Simulation summary

palmierite-type Ba3V2O8(01-12)/hexagonal PrBr3(10-10) stack
functional: r2SCAN+rVV10 with HSE06 band edges
remark: 4f levels left out
hole barrier from Ba3V2O8 into PrBr3: -0.89 eV
electron barrier from PrBr3 into Ba3V2O8: 0.14 eV

F-43m BAs(110) on Pmc21 ScAlN2(110) [wurtzite (10-10)]
functional: r2SCAN+rVV10 with HSE06 band edges
hole barrier from BAs into ScAlN2: 2.56 eV
electron barrier from ScAlN2 into BAs: 0.11 eV